DFT results

Calculations on the reaction [C2H3O2]* + Hf(OtBu)4 → OtBu* + [C2H3O2]Hf(OtBu)3 (Hf(OtBu)4 = tetrakis(tert-butoxo)hafnium) at a full inhibitor layer of acetic acid (bound by AcOH + OH* → C2H3O2* + H2O; 3.4 per nm²) on a-SiO2 with an OH site density of 4.1 sites/nm² (1.45 nm² cell) with ωB97M-V//r2SCAN+rVV10 (remark: not checked against measurements; one patch of a glass that a learned potential made; the slab has a lower form) yield a reaction energy from the separated reactants to the adsorbed products of -1.41 eV and a ΔE, separated reactants → separated products of -0.17 eV.